Simulation summary

At the DFT-PBEsol level, the band of the O-H stretch of weakly hydrogen-bonded OH bonded to Si (the lower in wavenumber of 2 such; one mode per cell) at the reacting site before the step O-SiMe3* + AlMe2(OiPr) → O-AlMe(OiPr)* + SiMe4 (earlier: SiMe3(NMe2) binds at O-H and loses NMe2 as HNMe2) on Q³ α-cristobalite SiO$_{2}$(101) surface (4.9 SiOH nm⁻²) (A$_{cell}$ = 1.6 nm²) (remark: such values missed their lab check in r2SCAN+rVV10) shows a wave number (harmonic) of 3491 cm^-1.